Simulation summary

ZrTiC in C2/m was studied in r²SCAN, where its formation energy equals -0.70 eV per atom.